Computed values

Compound  Case  Theory  Remark  Transition-state energy relative to that on the clean surface, both referenced to the gas phase [eV]
reaction Ir(EtCp)(chd)* + O* → Ir(EtCp)* + cyclo[CH(O)CHCH2CH2CHCH]* on Ir(111) precovered with 7.4 O per nm²  1.61 nm² cell, chd: 1,3-cyclohexadiene  rev-vdW-DF2  this method missed its lab check on clean surfaces' barriers; the clean surface's value is doubtful; DFT didn't follow the whole path; it binds differently on the clean surface; the clean surface's cell may differ in width  1.01
the reaction Pt(CH3)2(CO)2* → Pt(CH3)(CO)2* + CH3* on Si-terminated PtSi(011) (axes b < a < c) precovered with 5.7 Cl per nm²  1.58 nm² cell  RPBE//rev-vdW-DF2  it binds differently on the clean surface  3.28
the reaction H2O* → OH* + H* on Mo(110) precovered with 1.7 C6H6 per nm²  1.75 nm² cell  optB88-vdW//rev-vdW-DF2  the same calculation in rev-vdW-DF2 missed its lab check on clean surfaces' barriers; the clean surface's cell may differ in width  0.08
CH3OH* → CH3O* + H* on Cp-precovered Ru(10-15) (1.8 Cp/nm²)  simulation cell of 1.69 nm² in the surface plane  RPBE//rev-vdW-DF2  the clean surface's cell may differ in width  0.24
reaction Rh(EtCp)(CO)2* → Rh(cyclo[C(CHCH3)CHCHCHCH])(CO)2* + H* on Rh(111) precovered with 1.3 (EtCp) per nm²  simulation cell of 1.57 nm² in the surface plane  optB88-vdW//rev-vdW-DF2  the same calculation in rev-vdW-DF2 missed its lab check on clean surfaces' barriers; the clean surface's value is doubtful  -0.10
elementary step SiH3N(CH3)2* → N(CH3)2* + SiH3* on the Si-terminated C54-TiSi2(111) slab bearing 17.6 Ti per nm²  simulation cell of 1.36 nm² in the surface plane  RPBE//rev-vdW-DF2  the program warned about an electronic state; the clean surface's value is doubtful  -1.67
reaction Al(N(CH3)2)3* → Al(N(CH3)2)2* + N(CH3)2* on Al-terminated θ-CuAl2(001) precovered with 2.2 dmap per nm²  1.83 nm² cell, dmap: 1-dimethylamino-2-propoxide  optB88-vdW//rev-vdW-DF2  the same calculation in rev-vdW-DF2 missed its lab check on clean surfaces' barriers; the surface itself rearranges; the layer rearranges into a higher form than its reference, and a lower one may exist  1.51
SiH2I2(ads) → SiHI2(ads) + H(ads) on acac-precovered (2.6 nm⁻²) Co/Si-terminated CoSi(100)  1.56 nm² cell, acac: acetylacetonate  RPBE//rev-vdW-DF2  the clean surface's cell may differ in width; the clean surface's value is doubtful  0.97